We ran rev-vdW-DF2 on the step from cyclo[CH(O)CHCHCHCH]* and O* (initial state) to cyclo[CCHCH(O)CHCH]* and OH* (final state) on the Ru(101̄1) facet and found that its d(C–H) at the transition state for the bond being cleaved is 1.50 Å, its dTS(H-O), forming bond is 1.19 Å, its ν_imag of the transition state (magnitude, slab frozen) is 1481 1/cm, its q_Bader(ads) at the TS is -1.68 e and its zero-point vibrational energy correction to the forward reaction barrier is -0.18 eV.